Calculations on Cu solute at the bcc Mo Σ13 (431)[-111] STGB (occupying Mo lattice sites, 3.95 solutes per nm²) with DFT-r2SCAN yield a shortest Cu-Mo distance of 2.42 Å, a shortest Cu-Cu distance of 2.73 Å, a Bader charge of the Cu solute of -0.55 e and an expansion normal to the boundary, relative to the clean one of -0.18 Å.